Calculated properties

According to r2SCAN, trigonal Ca2YH2F5 (P3m1) has an atomic volume of 12.0 Å^3/atom.
At the r2SCAN level, RaPd2Hg2 (I4/mmm) shows a theoretical density of 11.02 g/cm³, an energy above the convex hull of competing phases of 57 meV per atom, a crystal binding energy relative to isolated atoms of 2.56 eV/atom and a density of states at the Fermi level of 0.31 per eV per atom.